* amorphous In-Ga-Zn oxide (In:Ga:Zn = 1:3:2), Zn atom (bonded to 4 O; 2.81 Å from the defect) at an O vacancy (charge +2; the missing O was bonded to 2 Ga; nearest metals Ga at 1.6 Å, Ga at 2.7 Å, Zn at 2.8 Å, Ga at 3.1 Å and In at 3.5 Å): HSE06 on r2SCAN geometries (remark: such values missed their lab check; a learned potential made the glass; includes a lasting rearrangement of the glass) quadrupole coupling C_Q of ⁶⁷Zn 24.7 MHz
* c-In$_{2}$O$_{3}$, pair made of a hafnium atom occupying an indium lattice site and a missing oxygen atom, at the In site with 6 O neighbors (average distance 2.19 Å), spin moment 0 μB in the +3 charge state and 1 μB in the +2 charge state: HSE06 (remark: the pair isn't bound at some charges; the host also self-traps holes; such energies were too low in their lab check) vertical emission energy if radiative (hole capture at charge +2) 1.64 eV
* the gas-phase protolysis Ta(CH3)2Cl2I + HI → Ta(CH3)Cl2I2 + CH4: PW6B95-D3(BJ)//ωB97X-D3(BJ) (remark: the same calculation in ωB97M-V missed its lab check on activation energies) activation enthalpy at 298 K (from separated reactants, singlet path) 29.2 kJ/mol
* AlN (wurtzite), Ca content 25% and Sn content 25% of cation sites, zero stress, one Al$_{24}$Ca$_{12}$Sn$_{12}$N$_{48}$ special quasirandom structure (SQS): HSE06 (remark: the same calculation in r2SCAN+rVV10 missed its lab check) optical permittivity perpendicular to c 4.96, optical permittivity along c 5.11
* NiI_ads → Ni_ads + I_ads on NiAl(100), Al-terminated: optB88-vdW//rev-vdW-DF2 (remark: the same calculation in rev-vdW-DF2 missed its lab check) activation barrier from the adsorbed reactant 0.26 eV
* MoP (No. 187), vacancy-mediated zirconium diffusion, substitutional on the Mo site, paired with V_Mo: r2SCAN (remark: this method missed its lab check; a structure wasn't relaxed in its final electronic state) activation energy of diffusion at a fixed vacancy concentration 3.97 eV
* Ge(100)-(2×1), with one F on each dimer atom, etch step (*Ge)2(*GeF)GeF + H2O(g) → (*Ge)2GeF(OH) + *GeHF (H2O breaking the Ge-Ge dimer bond), 1.28 nm² cell: RPBE//r2SCAN+rVV10 (remark: not checked against measurements) adsorption energy before reaction (negative if bound) -0.17 eV, reaction energy (from the separated reactants to the product) 0.07 eV
* monoclinic Ga$_{2}$O$_{3}$, cadmium atom occupying a gallium lattice site, charge +1, spin 1, on the Ga site with 6 O at a mean 2.00 Å, about Cs symmetry, nucleus: O with 3 Ga at 1.88 to 2.04 Å and 1 Cd at 2.20 Å, 2.78 Å from the atom with the most spin, mean of 2 alike: PBEsol on HSE06 geometries isotropic ¹⁷O hyperfine coupling a -7.41 MHz, axial ¹⁷O hyperfine coupling b (A∥ = a + 2b) -10.6 MHz, quadrupole coupling eQVzz/h of ¹⁷O -1.96 MHz, net spin on the atom (in its Voronoi cell) 0.131 electrons
* the reaction Ta(CH3)3Cl2* → Ta(CH3)2Cl2* + CH3* on Al-terminated Al3Ta(110) precovered with 17.2 Al per nm², 1.4 nm² cell: harmonic transition-state theory on RPBE//rev-vdW-DF2 (remark: may be too fast, as any rise to the separated fragments isn't counted; DFT didn't follow the whole path; the reactant is unbound in this method, so this means little) log10 of the forward rate constant in s⁻¹ (200 °C) 0.0, log10 of the forward rate constant in s⁻¹ (300 °C) 2.1, log10 of the forward rate constant in s⁻¹ (400 °C) 3.6
* GaP (No. 216), lattice P atom given an initial recoil energy, one simulation of a primary knock-on atom with 4 bonds to gallium, 0 K cell of 144 atoms, launched with 11.9 eV roughly 3° off [111] and 68° from head-on toward a bonded neighbor, launch line passing 2.0 Å from the gallium atom 4.0 Å ahead: HSE06 on r2SCAN geometries (remark: not checked against measurements) potential energy over the perfect crystal's (at the trajectory's highest frame) 10.58 eV
* Si-Si bond oxidation by H$_{2}$SO$_{5}$ in water (silicon cluster model Si(SiH$_{3}$)$_{2}$F-SiH$_{3}$), +3 explicit H2O, [preassociated etchant] = 1 M, stepwise oxidation: ωB97M-V/SMD//B3LYP-D4 (remark: this method missed its lab check) Gibbs energy of the reactant complex relative to the separated reactants (25 °C) 24.2 kJ/mol, Gibbs energy of the intermediate relative to the separated reactants (adduct, 25 °C) 83.6 kJ/mol, Gibbs energy of the second transition state relative to the separated reactants (Si-O forms, Si-Si breaks, O-O breaks and H transfer, 25 °C) 103.1 kJ/mol, Gibbs energy of the product complex relative to the separated reactants (25 °C) -501.0 kJ/mol
* GaN, rhodium atom occupying a gallium lattice site, charge -1, spin 3/2, about C3v symmetry, nucleus: N with 4 Ga at 1.95 to 1.96 Å, 3.24 Å from the atom with the most spin: r2SCAN on HSE06 geometries (remark: in a test radical the isotropic part was over 25% off the all-electron value) isotropic ¹⁴N hyperfine coupling a 2.12 MHz, axial ¹⁴N hyperfine coupling b (A∥ = a + 2b) 0.22 MHz